Simulation summary

1. SiO2(101) surface (α-cristobalite) bearing 4.9 OH/nm² as single silanols, reaction O-MoOCl3* + H2O → O-MoCl3(OH)2* (addition across a double bond; following O-H* + MoOCl4 → O-MoOCl3* + HCl; the grafted Mo is bonded to one O of the surface), surface cell area 1.63 nm²: HSE06-D3(BJ)//r2SCAN+rVV10 (remark: not checked against measurements; a higher saddle may lie on the way) Ea (relative to the adsorbed state) 1.89 eV, relative energy of the transition state (zero = separated reactants) 1.04 eV, reverse activation energy 0.64 eV
2. (2×1) phase of F-covered Si(001), reaction H2(g) + F* → H* + HF(g) (exchange with a surface group; the two bonds swap partners) at a surface Si atom, surface cell area 2.36 nm²: r2SCAN+rVV10 (remark: not checked against measurements) Ea (relative to the adsorbed state) 2.05 eV, relative energy of the transition state (zero = separated reactants) 1.98 eV, backward barrier from the adsorbed products 1.44 eV, overall reaction barrier, maximum energy rise from any state to a subsequent state, including product desorption 2.05 eV